First-principles data

MACE-MPA-0 (machine-learned potential) predicts that a nanosheet of NaSbSeTe has a ΔE$_f$ of -0.5 eV/atom.